First-principles data

[DFT (LDA)] (110)-oriented Pd7Zn3 surface in P4/mmm: surface energy γ = 1.89 J/m^2
[DFT (r2SCAN)] (010)-oriented Nd3ON2 surface in Immm: surface energy γ = 1.28 J/m^2
[DFT (r2SCAN)] (211)-oriented cubic SrGeO3 surface: surface energy γ = 1.00 J/m^2
[DFT (r2SCAN)] (100)-oriented GaGe6As surface in I-42m: surface energy γ = 1.00 J/m^2
[DFT (r2SCAN)] PaTa2B3O12 in C2/c, (013) surface: surface energy γ = 0.69 J/m^2
[r²SCAN+rVV10] Na2SnGeI3Br3 in R3, (0001) surface: surface energy γ = 0.16 J/m^2
[DFT (r2SCAN)] W3Ge in Pm-3n, (310) surface: surface energy γ = 2.65 J/m^2
[DFT (r2SCAN)] (112)-oriented TaPd2Pt surface in I4/mmm: surface energy γ = 1.99 J/m^2
[DFT (r2SCAN)] (100)-oriented Na2GaAlSn4 surface in P21: surface energy γ = 0.63 J/m^2
[DFT (r2SCAN)] Y4As3Se in Pm-3m, (100) surface: surface energy γ = 0.71 J/m^2
[DFT (r2SCAN)] (101)-oriented BaSrAg2O4 surface in P4/mmm: surface energy γ = 0.84 J/m^2
[DFT (r2SCAN)] (211)-oriented Fe7Sn surface in Im-3m: surface energy γ = 1.95 J/m^2
[DFT (r2SCAN)] (101)-oriented Cs4SnO4 surface in P-421c: surface energy γ = 0.21 J/m^2
[r²SCAN+rVV10] TlSn2Br5 in Pna21, (102) surface: surface energy γ = 0.27 J/m^2
[r²SCAN+rVV10] Ag2NOF7 in P21, (120) surface: surface energy γ = 0.26 J/m^2
[DFT (r2SCAN)] X2-Y2SiO5 in C2/c, (10-1) surface: surface energy γ = 1.10 J/m^2